First-principles data

Task: estimate the HSE06 on r2SCAN geometries result for an Y atom inserted into amorphous Si3N4 (most stable site in each amorphous cell, cell-averaged) (remark: not checked against measurements; a learned potential made the glass; the guest binds to a flaw of the glass in some cells).
Answer: (3+/+) CTL above the VBM 1.50 eV

Task: estimate the DFT-HSE06 result for a substitutional copper impurity at the hafnium site (Cu_Hf) in monoclinic HfO2 [P21/c, monoclinic] (spin state with total moment 1 μB for defect charge 0 and 2 μB for defect charge -1, metastable form of the defect at charge 0) (remark: the same atoms are lower as another defect; may be a broken-symmetry spin state; the spin is unsure).
Answer: (0/−) CTL above the VBM 0.65 eV and (0/−) CTL below the CBM 5.07 eV